| formula | case | theory | remark | reaction threshold energy from thermochemistry at 0 K [eV] |
|---|---|---|---|---|
| gas-phase ion-pair formation e⁻ + SiEt(NMe2) → SiEt⁻ + NMe2⁺ (rearranged) + e⁻ | - | r²SCAN-D4//ωB97X-D3(BJ) | not checked against measurements | 8.68 |
| gas-phase dissociative ionization e⁻ + VHEt3 → VHEt2⁺ (rearranged) + C2H5 + 2 e⁻ | - | PBE0-D3(BJ)//ωB97X-D3(BJ) | not checked against measurements; a ground state's spin is unsure | 8.35 |
| gas-phase dissociative electron attachment e⁻ + Ti(CH2Ph)Cl3 → TiCl3⁻ + CH2Ph | - | ωB97M-V//ωB97X-D3(BJ) | not checked against measurements | -0.48 |
| electron-induced ion-pair dissociation of gaseous Cr(CO)5(OH2) into H2O⁺ and Cr(CO)5⁻ | - | r²SCAN-D4//ωB97X-D3(BJ) | not checked against measurements | 10.76 |
| gas-phase dissociative electron attachment e⁻ + Ti(tBu)(OMe)3 → Ti(OMe)3 + tBu⁻ | - | ωB97M-V//ωB97X-D3(BJ) | not checked against measurements | 2.11 |
| gas-phase dissociative electron attachment e⁻ + InMe2(SiCl3) → InMe(SiCl3)⁻ + CH3 | - | CCSD(T)//ωB97X-D3(BJ) | not checked against measurements | 0.18 |
| the gas-phase ion-pair formation e⁻ + ScCl3(py) → ScCl2(py)⁺ + Cl⁻ + e⁻ | py: pyridine | PBE0-D3(BJ)//ωB97X-D3(BJ) | not checked against measurements | 7.41 |
| the gas-phase ion-pair formation e⁻ + NbCl5(NCMe) → NbCl5⁻ + MeCN⁺ + e⁻ | NCMe: acetonitrile | ωB97M-V//ωB97X-D3(BJ) | not checked against measurements | 9.19 |